Simulation summary

Calculations on the reaction O-H* + V(NMe2)4 → O-V(NMe2)3* + HNMe2 (first ligand exchange) on hydroxylated (1̄11) surface of monoclinic HfO₂, bearing 2.3 terminal and 2.3 bridging OH groups per square nanometre (surface supercell of 1.31 nm²) with RPBE//r2SCAN+rVV10 (remark: not checked against measurements) yield an E_ads before reaction (negative = bound) of 1.08 eV, an energy change on going from the separated reactants to the separated products of 0.22 eV, a best-site reaction energy including product desorption, from separated reactants to separated products (best of the sites found) of -0.22 eV, an energy change from separated reactants to products still adsorbed on the surface of 0.90 eV and an energy required to desorb the gaseous product of -0.68 eV.
With r2SCAN+rVV10, we obtain for GaMe3 adsorbed on Si(111), with one OH on each top Si atom (molecularly adsorbed at 0.87 per nm²) (remark: an idealized termination) a deformation energy of the surface of 0.26 eV, an adsorbate strain energy (distortion/interaction analysis) of 0.15 eV, a ΔE_int of the deformed adsorbate and slab of -1.18 eV and a change in nonlocal dispersion energy on adsorption of -0.32 eV.
With r2SCAN-D4//ωB97X-D3(BJ), we obtain for the Sc(CH₃O)Cl₂···CH₃OH precursor complex on the gas-phase protolysis pathway to Sc(CH₃O)₂Cl + HCl (multiplicity = 1) (remark: not checked against measurements) a relative enthalpy ΔH at 298 K (isolated reactants taken as zero) of -120.3 kJ/mol.
Calculations on a single S adatom on Ag(111) with transition-state theory on PBEsol with r2SCAN+rVV10's prefactor (remark: the same calculation in r2SCAN+rVV10 missed its lab check on barriers) yield a rate constant k_hop(25 °C) per path, easiest direction of 1.3e+09 s⁻¹, a rate constant k_hop(100 °C) per path, easiest direction of 6.6e+09 s⁻¹, a rate constant k_hop(250 °C) per path, easiest direction of 4.2e+10 s⁻¹ and a rate constant k_hop(400 °C) per path, easiest direction of 1.2e+11 s⁻¹.
With HSE06//r2SCAN+rVV10, we obtain for a restructured, hydroxylated tetragonal-phase SrTiO₃(001) slab, SrO-terminated, with OH bridging pairs of Sr and lattice OH, 3.3 OH per square nanometre swapped for Cl (cell area 1.21 nm²) a valence-band maximum (VBM) of the upper half-slab on the absolute vacuum scale of -8.28 eV and a CBM of the slab's upper half vs. vacuum of -4.53 eV.
With rev-vdW-DF2, we obtain for Ni(CH3N(CH3)CH2CHN(CH3)CH3) adsorbed on Al-terminated NiAl(100) (remark: this method missed its lab check) a formation energy (reference phases: Ni(s), CH₄(g), NH₃(g), H₂(g)) of 3.62 eV.
With B3LYP-D4/C-PCM with no outer waters, we obtain for [Sc(NH₂O)(H₂O)₅]²⁺ dissolved in water (distorted pentagonal bipyramidal, singlet, ligand bound by 1 O on N and 1 amine N; ligand, in any protonation state: hydroxylamine) an O–H bond length of the H with the most positive partial charge of 0.971 Å, a zero point energy EZP of 398.8 kJ/mol and a CN_Sc of 7.
With rev-vdW-DF2, we obtain for Hf_Ti in the outermost plane of the mixed Si/Ti-terminated C54-TiSi₂(131) surface (lattice parameters a < b < c) (remark: this method missed its lab check on pure metals) a reaction energy ΔE for host + Hf(s) → Hf-substituted host + Ti(s) of 0.16 eV and an energy of the impurity at this site relative to the same kind of site 4.6 Å deep (negative means more stable here) of -0.17 eV.